Computed values

crystal	symmetry	system	functional	total magnetic moment change ΔM upon vacancy formation [μB]
Sc₃Bi₂Te	C2/m, monoclinic	neutral vacancy on the tellurium sublattice	r2SCAN+rVV10	0.00
ZnSiSb₂	I4̄2d, tetragonal	neutral vacancy on the zinc sublattice	r²SCAN	0.00
MnIrO₄	Cmmm, orthorhombic	neutral vacancy on the oxygen sublattice	r²SCAN	-0.19
Y₂ZrN₃	P3̄m1, trigonal	neutral vacancy on the nitrogen sublattice	r²SCAN	0.00
wolframite-type ZnMoO₄	-	neutral vacancy on the oxygen sublattice	r²SCAN	0.36
YSb₃Te₆	R3m, rhombohedral	neutral vacancy on the antimony sublattice	r2SCAN+rVV10	0.00
Sc₂Zr₅O₁₃	R3, rhombohedral	neutral vacancy on the scandium sublattice	r²SCAN	1
NiO	Fm3̄m, cubic	neutral vacancy on the oxygen sublattice	r2SCAN+U	0.00